First-principles data

With r2SCAN, we obtain for the (11-1) surface of Mg11HfBeSi11As24 (P1) a surface energy per unit area of 0.85 J m⁻². With r2SCAN, we obtain for Zr₆Sc₂Mg₂C₃N₇ (P-3m1, trigonal) a formation energy from the elements of -1.55 eV atom⁻¹. With r2SCANh, we obtain for Bi5Ti2Ta15Nb2O54 (P1) a theoretical energy gap of 3.37 eV. With r2SCAN+rVV10, we obtain for Al₂CuSbTe₂ (I-4m2, tetragonal) a formation energy from the elements of -0.33 eV atom⁻¹. With r2SCAN, we obtain for D022 Pt₃V (I4/mmm, tetragonal) a compression modulus of 256 GPa. With HSE06, we obtain for Be₇Cu₁₆SrGe₇SiSe₃₂ (P-42m, tetragonal) a total magnetic moment per atom of 0.00 μB per atom. Calculations on MgLi₂SiTe₃Se (Pc, monoclinic) with r2SCAN yield a total magnetic moment per atom of 0.00 μB per atom. Calculations on Mn₄GeSb (P4mm, tetragonal) with r2SCAN yield a density ρ of 6.62 g/cc, an energy above the convex hull of competing phases of 25 meV per atom, a cohesive energy (E_coh) of 3.38 eV atom⁻¹ and a density of states at the Fermi energy of 0.38 per eV per atom. With PBEsol, we obtain for the (1 0 0) surface plane of Bi₂NiLa₄ (I-42d, tetragonal) (non-spin-polarized) a WF of 3.26 eV. With r2SCAN+U, we obtain for VTi₂FeO₆ (P1, triclinic) a compression modulus of 187 GPa. With the study of a defect (r2SCAN+rVV10, against HSE06's band edges), we obtain for interstitial H in Cu2MgSiTe4 (I-42m) a defect formation energy at mid-gap under the most favorable growth conditions of 1.52 eV. With HSEsol, we obtain for Mg₂₆AgSe₂₆At (F-43m, cubic) a theoretical energy gap of 2.63 eV. With r2SCAN, we obtain for the (10-14) surface plane of Th₂CN (R-3m, rhombohedral) (remark: on (10−14), next to C and Th) an adsorption energy ΔE_ads of H₂ dissociated into neighboring fragments, calculated with r2SCAN of -0.87 eV. Calculations on the (0 0 1) surface plane of Zr₂NiN₃ (P2₁/m, monoclinic) with r2SCAN (remark: may be polar) yield a surface energy per unit area of 1.34 J m⁻². Calculations on Bi₃Au₂La₅Sb₂ (I4/mmm, tetragonal) with r2SCAN+D4 yield a total magnetic moment per atom of 0.00 μB per atom. Calculations on BiO(HCO₃) (C2/m, monoclinic) with r2SCAN+rVV10 yield a compression modulus of 76 GPa. With r2SCAN+rVV10, we obtain for BePbAg₂S₄ (I-4, tetragonal) an average volume per atom of 21.6 Å3/atom. Calculations on the (2 0 -1) surface plane of ordered ZnSnAs₀.₅P₁.₅ (C2, monoclinic) with r2SCAN yield a surface energy per unit area of 0.78 J m⁻². Calculations on Mg₄Fe₈SiO₃₂S₇F₈ (P1, triclinic) with r2SCAN+U yield a maximum atomic magnetic moment μ_max of 3.85 Bohr magnetons, a saturation magnetic polarisation Js of 0.00 T and a lowest energy among non-FM spin configurations, referenced to FM of -12 meV per magnetic atom. Calculations on Bi₂Al₃₁Sb₁₅As₁₆ (P1, triclinic) with HSEsol yield a theoretical energy gap of 0.83 eV. With r2SCAN, we obtain for Co19Si8B4 (C2) an average volume per atom of 9.9 Å3/atom. With the study of adsorption in HSE06+D4 (starting from r2SCAN's structures), we obtain for the (0001) surface of ZnZrO3 (R-3) an adsorption energy of fluorine from HSE06 with the D4 dispersion correction of 2.39 eV. With r2SCAN, we obtain for the (211) surface of Cs2P2S6 (Immm) a surface energy per unit area of 0.10 J m⁻². Calculations on the (2 1 1) surface plane of CoFeSc (Imma, orthorhombic) with r2SCAN yield a surface energy per unit area of 2.17 J m⁻². With r2SCAN, we obtain for Cu3Sc2AlO6 (P-3m1) a shear elastic modulus of 55 GPa and a Young modulus of 147 GPa. Calculations on InPd (P2₁3, cubic) with r2SCAN yield a shear elastic modulus of 36 GPa and a Young modulus of 99 GPa. Calculations on RbInTe2 (I4/mcm) with HSE06 yield a theoretical minimum direct band gap of 2.17 eV and a theoretical band gap with SOC of 1.58 eV. Calculations on PdMgLaGe₂ (I-4m2, tetragonal) with r2SCAN yield a total magnetic moment per atom of 0.00 μB per atom. Calculations on Ba₃As₁₄ (R-3m, rhombohedral) with r2SCAN+rVV10 yield a total magnetic moment per atom of 0.00 μB per atom. Calculations on Zr₂HfSc₆N₆ (P-31m, trigonal) with r2SCAN+rVV10 yield an average volume per atom of 14.2 Å3/atom. Calculations on Rb2Ge2Se5 (I-42m) with r2SCAN+rVV10 yield a smallest splitting between the lowest and next conduction bands near the conduction band minimum of 0.27 eV, an electron effective mass in the lightest direction of 0.43 m0, an effective electron mass mn* in the direction of largest mass of 0.52 m0, an energy separation between the CBM and the opposite-spin conduction band edge of 0.00 eV, an energy of the next band above the CBM at the same k-point, relative to the CBM of 0.39 eV and a smallest energy separation to the next band among states near the valence band maximum of 0.15 eV. Calculations on the (1 0 -1) surface plane of Sn₂TlMg₂As₅ (P1, triclinic) with r2SCAN+rVV10 (remark: may be polar) yield a surface energy per unit area of 0.77 J m⁻².